compound & space group & method & remark & result \\
\hline
orthorhombic Ga1 Pt1 Rh1 Zn1 & Pmmm & r2SCAN & - & formation enthalpy -0.65 eV/atom \\
monoclinic As2 O6 Rh1 & C2/m & r2SCAN & - & second-order elastic constant C46 15.6 GPa \\
trigonal Au4 Ba3 Ca2 Mg2 & P-3m1 & r2SCAN & - & average QTAIM charge of Ba 1.20 e; average QTAIM charge of Ca 1.27 e; average QTAIM charge of Mg 1.03 e; average QTAIM charge of Au -2.05 e \\
orthorhombic H6 Pd1 Ra2 & Cmce & r2SCAN & - & mean atomic volume 15.8 Å³/atom \\
monoclinic Co2 Ir1 Ni8 & C2/m & r2SCAN & - & bulk elastic modulus 230 GPa \\
hexagonal Ru3 Zr7 & P63mc & r2SCAN & - & Zr–Ru nearest-neighbor distance 2.62 angstrom \\
Zr3Mn8Al & P3m1 & r2SCAN & - & electronic DOS at the Fermi energy 0.66 per eV per atom \\
orthorhombic H6 Li3 Rh1 & Pnma & r2SCAN & - & mean Li Bader volume 3.6 Å³; mean Rh Bader volume 18.7 Å³; mean H Bader volume 9.1 Å³ \\
hexagonal Ga1 Sn2 Zr6 & P-62m & r2SCAN & - & mean Zr Bader volume 18.8 Å³; mean Ga Bader volume 24.6 Å³; mean Sn Bader volume 31.4 Å³ \\
LaNb2Al4 & I4/mmm & r2SCAN & - & average QTAIM charge of La 1.24 e; average QTAIM charge of Nb 0.09 e; average QTAIM charge of Al -0.36 e \\
tetragonal Al3 Sc1 Zr12 & P4/mmm & r2SCAN & - & (ρλ)_max (worst transport axis) 25.2 ×10⁻¹⁶ Ω m² \\
trigonal Mg1 Mn6 Nb4 O18 & P3 & r2SCAN+U shifted to the HSE06 gap & - & refractive index extrapolated to infinite wavelength 2.29; electronic part of the relative permittivity (εel) 5.25; optical constant n at 589 nm 2.40; long-wavelength Δn 0.100; birefringence Δn at 589 nm 0.267; direct optical absorption onset E_onset at 1 μm⁻¹ 1.70 eV \\
Y2Ni3Si2 & C2/m & r2SCAN & - & modulus of rigidity 56.7 GPa; Young modulus 147 GPa; ν 0.29; D_calc 6.05 g/cm^3; incompressibility K 118 GPa; universal anisotropy index A^U 0.77 \\
CaCu8Sb4 & I4/m & r2SCAN & - & ωp 3.71 eV; root-mean-square Fermi velocity 5.74 ×10⁵ m/s; bulk resistivity × electron mean free path 21.8 ×10⁻¹⁶ Ω m²; minimum unscreened plasma frequency 2.86 eV; maximum Drude plasma frequency 4.99 eV; resistivity–mean free path product along the best axis 13.1 ×10⁻¹⁶ Ω m² \\
tetragonal C1 Ni1 Sc2 Zn1 & P4/mmm & r2SCAN & - & absorption cross section per unit volume of a small sphere in water from 400 to 700 nm 19 μm²/μm³; absorption cross section per unit volume of a small sphere in water from 700 to 1350 nm 9.8 μm²/μm³ \\
monoclinic Ba2 Pd2 Zn1 & C2/c & r2SCAN & metallic, and in good metals electrons carry most of the heat & K/G 2.79; longitudinal sound velocity vL 3.03 km s⁻¹; transverse sound velocity 1.49 km s⁻¹; average speed of sound 1.67 km s⁻¹; Debye temperature TD 167 K; minimum phonon thermal conductivity 0.38 W/m·K \\
monoclinic Cu4 Pd1 Zn1 & C2/m & r2SCAN & - & (ρλ)_max (worst transport axis) 13.6 ×10⁻¹⁶ Ω m² \\
tetragonal F2 O1 Sb2 Sr2 Ti2 & I4/mmm & r2SCAN & - & mean Sr Bader volume 17.8 Å³; mean Ti Bader volume 10.8 Å³; mean Sb Bader volume 39.5 Å³; mean O Bader volume 13.0 Å³; mean F Bader volume 14.4 Å³ \\
rhombohedral As4 Hg9 O16 & R3c & r2SCAN & - & effective hole mass parallel to the ab plane 11 m_e; hole effective mass along the c axis 7.7 m_e \\
BaCa2F6 & C2/m & r2SCAN & - & modulus of rigidity 14.1 GPa; Young modulus 37.9 GPa; ν 0.34; D_calc 3.18 g/cm^3; incompressibility K 40.2 GPa; universal anisotropy index A^U 6.9 \\
orthorhombic Co1 Mo5 V6 & Immm & r2SCAN & - & mean V Bader volume 10.6 Å³; mean Mo Bader volume 17.6 Å³; mean Co Bader volume 15.1 Å³ \\
tetragonal Mn1 Sc1 Zr2 & I4/mmm & r2SCAN with spin–orbit coupling & - & magnetocrystalline anisotropy K 0.57 MJ/m³; MCA energy 0.30 meV per magnetic atom \\
rhombohedral Cu1 Ni2 Rh1 Sc4 & R-3m & r2SCAN & - & mean Sc Bader volume 10.8 Å³; mean Ni Bader volume 20.5 Å³; mean Rh Bader volume 24.7 Å³; mean Cu Bader volume 20.6 Å³ \\
tetragonal Ag2 Br7 Cs2 Rb1 & I4/mmm & r2SCAN+rVV10 & - & number of 5p electrons per cesium atom in filled states 6.0; occupied Cs 5p band centre relative to EF -7.23 eV; number of 4p electrons per rubidium atom in filled states 6.0; occupied Rb 4p band centre relative to EF -9.81 eV; number of 4d electrons per silver atom in filled states 9.6; occupied Ag 4d band centre relative to EF -3.75 eV \\